Computed values

Crystal & Space group & System & experiment & Method & Remark & Result \\
\hline
MgO & Fm-3m & - & band gap 8.0 eV (rock-salt, approximate value) & PBEsol & - & theoretical minimum direct band gap 4.62 eV \\
ScLiCs2Cl6 & P-3m1 & - & - & r2SCAN+rVV10 & - & self-trapped hole (STH) binding energy 0.78 eV; position of the hole polaron level relative to the valence band edge 2.56 eV \\
tetragonal KHF2(312) & - & - & - & r2SCAN+rVV10 & - & surface energy γ 0.39 J m⁻² \\
Ba2Si & Pnma & - & - & r2SCAN+rVV10 & - & theoretical minimum direct band gap 0.12 eV \\
CN|Si1Ge1|F with 20×10¹² holes per cm² & - & - & - & LDA (charged gate) & - & Stark shift of the band gap -31 meV \\
GaP doped with Mg to 1×10¹³ cm⁻³ at a strain of +0.5% & - & - & - & effective-mass theory with HSE06 parameters and dopant level & the next with an even envelope & separation from the next energy level 28.8 meV \\
Mg3PCl3 & Pm-3m & - & - & HSE06 & - & theoretical VBM–CBM gap 3.30 eV \\
LaNaPo2 & Fd-3m & hydrogen interstitial (H_i) & - & the study of a defect (r2SCAN+rVV10, against HSE06's band edges) & - & defect formation energy at mid-gap under the most favorable growth conditions 1.36 eV \\